DFT-r2SCAN predicts that Ca1 Hf1 Pd2 (P4/mmm) has a spectral width of the hyperbolic regime of 0.00 eV and a mean imaginary part of the interband dielectric function from 800 to 2500 nm of 31. DFT-r2SCAN gives Ca2 Ni4 Si1 Sn1 (P-3m1) a spectral width of the hyperbolic regime of 0.54 eV and a mean imaginary part of the interband dielectric function from 800 to 2500 nm of 9.1.